K<sub>3</sub>NbO<sub>2</sub>S<sub>2</sub>(110) [Fmm2], film 13.7 angstroms in thickness by HISS → theoretical band gap E<sub>g</sub> 4.31 eV
MgZrN2 [I41/amd], (101) surface, 4.0 Å film by HSE06 (remark: doubtful) → theoretical band gap E<sub>g</sub> 2.80 eV